## an isolated pair of neutral Ge and Lu atoms, lowest electronic state found, relative to the separate atoms
scalar-relativistic LDA results
remark: not checked against measurements
interaction energy (2.4 Å apart): -2.992 eV